## Tl2CS3 [Cmcm]
r2SCAN+rVV10 results
mean atomic volume: 24.8 A^3/atom

## Mg4Ag3Tl [P4/mmm], (104) surface
DFT-r2SCAN results
work function: 3.97 eV

## zinc-blende cobalt monoxide
r2SCAN+U+rVV10 results
calculated energy band gap: 1.41 eV

## V5GaC2(001) surface [Immm]
DFT-r2SCAN results
specific surface energy: 2.43 J/m²